{"compound": "trigonal Cd1 Hg1 S1 Se1", "space_group": "No. 156", "method": "DFT (PBEsol)", "lowest ω_opt(Γ) (< 0 if imaginary) [cm^-1]": 27.82}
{"compound": "orthorhombic Br1 Cd1 Cs1 I2", "space_group": "No. 47", "system": "uniaxially strained by -1.2% along [010]", "method": "DFT (LDA)", "lowest ω_opt(Γ) (< 0 if imaginary) [cm^-1]": -26.02}
{"compound": "tetragonal intermetallic CoCuAg2", "space_group": "No. 123", "method": "SevenNet-l3i5 (machine-learned potential)", "lowest ω_opt(Γ) (< 0 if imaginary) [cm^-1]": 79.66}
{"compound": "rhombohedral gallium aluminum nitride Ga5AlN6", "space_group": "No. 146", "method": "GFN1-xTB (tight binding)", "lowest ω_opt(Γ) (< 0 if imaginary) [cm^-1]": 99.20}
{"compound": "tetragonal barium titanium oxide Ba3TiO5", "space_group": "No. 140", "method": "SevenNet-0 (machine-learned potential)", "lowest ω_opt(Γ) (< 0 if imaginary) [cm^-1]": -75.56}
{"compound": "monoclinic Ca1 Cd2 Mg2 S6 Zn1", "space_group": "No. 8", "method": "DFT (r2SCAN)", "lowest ω_opt(Γ) (< 0 if imaginary) [cm^-1]": 45.57, "direction-averaged optical dielectric constant": 4.479, "long-wavelength index of refraction (isotropic average)": 2.116}
{"compound": "orthorhombic intermetallic AuAg2Cu3", "space_group": "No. 42", "method": "MACE-MPA-0 (machine-learned potential)", "lowest ω_opt(Γ) (< 0 if imaginary) [cm^-1]": -88.84}
{"compound": "trigonal intermetallic NiMo2", "space_group": "No. 164", "method": "EAM (force field)", "lowest ω_opt(Γ) (< 0 if imaginary) [cm^-1]": 79.68}